{"compound": "Be-Sn co-doped h-BN-like AlN (12.5% Be, 12.5% Sn of cation sites), constrained to be planar", "system": "σ = 0, single SQS configuration, Al₃₆Be₆Sn₆N₄₈", "method": "r2SCAN+rVV10", "remark": "not checked against measurements", "energy referenced to the wurtzite polymorph [meV per formula unit]": 275.2}